DFT results

* the reaction C2H5* → CH3* + CH2* on Al-terminated γ-TiAl(110): harmonic transition-state theory on RPBE//rev-vdW-DF2 base-10 logarithm of the forward reaction rate constant in s⁻¹ at 200 °C -2.6, base-10 logarithm of the forward reaction rate constant in s⁻¹ at 300 °C 0.1, base-10 logarithm of the forward reaction rate constant in s⁻¹ at 400 °C 1.9
* amorphous phase of InGaZnO<sub>4</sub> (3 K/ps quench), O atom (of those within 4 Å) whose 1s level changes most at an O vacancy (charge +2): r2SCAN with a full core hole (remark: such values missed their lab check; a learned potential made the glass; some sites aren't minima in HSE06; some sites include a lasting rearrangement of the glass) normalized first moment of the O K-edge XAS over 528–548 eV (1 eV broadening, energy axis aligned to the experimental ZnO peak, highest of 16 sites) 539.09 eV, 1σ(E<sub>centroid</sub>) for O K-edge XAS over 16 sites 0.30 eV, avg. O K-edge XAS ΔE<sub>onset</sub> (16 sites, ref. same atom without defect) -0.05 eV, O K-edge absorption onset shift relative to the same atom without the defect, minimum over 16 sites -1.05 eV, displacement of the oxygen K-edge absorption threshold energy from the same atom's defect-free value, maximum over 16 sites 1.14 eV, 1σ spread in the O K-edge onset shift across 16 sites 0.54 eV
* rutile tin(IV) oxide (space group P4<sub>2</sub>/mnm, no. 136), zirconium at the tin position, defect charge of 0: DFT-r2SCAN (remark: such values missed their lab check, which had only other elements) initial-state Sn 3d BE shift vs. the perfect crystal (avg. of 2 atoms, 3.2 Å from defect center) -0.01 eV, initial-state Sn 3d BE shift vs. the perfect crystal (avg. of 3 atoms, 3.7 Å from defect center) -0.01 eV
* Mg-Ti co-doped wurtzite GaN with 8.33% Mg and 8.33% Ti on the cation sites, (0001) film, in-plane biaxial strain 0%, a single quasi-random Ga<sub>40</sub>Mg<sub>4</sub>Ti<sub>4</sub>N<sub>48</sub> configuration: DFT-r2SCAN (remark: not checked against measurements) lattice parameter a 3.211 angstrom, cell length c 5.184 angstrom